TaNb4C5 (P-6m2, no. 187), lattice fixed to that of TaNb4N5 by DFT-PBEsol → calculated energy band gap 0.00 eV
In6P5As (P3m1, no. 156) by DFT-PBE → mean atomic volume 26.9 Å^3/atom
Tm3FeB5C2 (Cmcm, no. 63) by DFT-PBE → lattice constant a 3.400 Å, lattice parameter b 15.10 Å, lattice parameter c 9.414 Å
Pd2Ni3 (Immm), spins alternating (110) planes by DFT (LDA) (remark: doubtful: it includes the strain energy of another functional's geometry) → energy with respect to the ferromagnetically initialized state 45.72 meV per Ni atom
Fe2SnPb (P-6m2, no. 187) by DFT-PBE → DOS near EF (about ±0.4 eV) 0.836 states/eV per atom, spin polarization near the Fermi level -24.08 %, maximum local spin moment 1.974 μB
RuCuAl2 (P4/mmm, no. 123) by DFT-PBE → DOS near EF (about ±0.2 eV) 0.310 states/eV per atom, average band velocity magnitude at EF 6.467 10⁵ m/s, Hill shear modulus 82.56 GPa, E_VRH 210.5 GPa, elastic modulus C11 244.9 GPa, elastic modulus C12 112.7 GPa
Sn3SiO8 (Cmmm, no. 65), Pmmm configuration, 50% heteroatomic pairs by rigid-ion Morse (force field) → mean atomic volume 11.0 Å^3/atom
MoSSe, 2D slab by PET-OMat-S (machine-learned potential) → formation energy from the elements -0.78 eV per atom